Computed values

Task: estimate the HSE06 result for Hf₁₁Zr₇N₂₄ (Amm2, orthorhombic).
Answer: calculated minimum direct band gap 0.99 eV, ρ 9.72 g/cc and energy above the convex hull of competing phases 26 meV/atom

Q: What does HSE06 give for CuMgVO₄(OH) (P2₁2₁2₁, orthorhombic)?
A: The calculated minimum direct band gap is 3.90 eV.

Task: estimate the HSE06 result for GeAsP (Pbam, orthorhombic).
Answer: calculated minimum direct band gap 1.98 eV and ρ 4.08 g/cc

Q: What does HSE06 give for YNb₃O₆ (Cm, monoclinic)?
A: The calculated minimum direct band gap is 1.53 eV and the calculated band gap including spin-orbit coupling is 1.06 eV.

Task: estimate the HSE06 result for Si₁₃As₉ (P2/m, monoclinic).
Answer: calculated minimum direct band gap 1.49 eV

Q: What does HSEsol give for Cu2Hg3Ga2S2Cl6 (P-1)?
A: The calculated minimum direct band gap is 3.31 eV, the calculated band gap including spin-orbit coupling is 3.27 eV, the ρ is 4.39 g/cc and the energy above the convex hull of competing phases is 56 meV/atom.

Task: estimate the r²SCAN result for CdGe₆Te₇ (R3, rhombohedral).
Answer: calculated minimum direct band gap 0.93 eV

Q: What does HSE06 give for Ca2Pb3O8 (C2/m)?
A: The calculated minimum direct band gap is 2.42 eV.

Task: estimate the rev-vdW-DF2 result for LiMg2SbP (P21).
Answer: calculated minimum direct band gap 0.98 eV

Q: What does HSE06 give for Ba₃TaNb₅Si₄O₂₆ (Cm, monoclinic)?
A: The calculated minimum direct band gap is 4.34 eV.

Q: What does r2SCANh give for K₂CdSnTeSeS₂ (Cc, monoclinic)?
A: The calculated minimum direct band gap is 1.26 eV, the calculated band gap including spin-orbit coupling is 1.24 eV, the ρ is 3.76 g/cc and the energy above the convex hull of competing phases is 35 meV/atom.

Task: estimate the HSE06 result for TiGe₃O₈ (Pmmm, orthorhombic).
Answer: calculated minimum direct band gap 3.14 eV, calculated band gap including spin-orbit coupling 3.14 eV, ρ 5.70 g/cc and energy above the convex hull of competing phases 17 meV/atom

Q: What does HSE06 give for PtN2 (Pa-3)?
A: The calculated minimum direct band gap is 2.92 eV, the ρ is 13.54 g/cc and the energy above the convex hull of competing phases is 455 meV/atom.

Task: estimate the HSE06 result for TmBiO₃ (C2/c, monoclinic) (remark: 4f levels left out).
Answer: calculated minimum direct band gap 4.42 eV and calculated band gap including spin-orbit coupling 4.06 eV

Experiment gives MgSe (F-43m) a band gap of 4.05 eV (zinc blende, 300 K) and a band gap of 4.0 eV (zincblende).
Task: estimate the HSE06 result for B3 magnesium selenide.
Answer: calculated minimum direct band gap 3.62 eV and calculated band gap including spin-orbit coupling 3.49 eV

Q: What does r2SCANh give for ordered CsMg₀.₅Cd₀.₅AuTe₂ (C222, orthorhombic)?
A: The calculated minimum direct band gap is 3.24 eV, the calculated band gap including spin-orbit coupling is 2.72 eV, the ρ is 5.87 g/cc and the energy above the convex hull of competing phases is 3 meV/atom.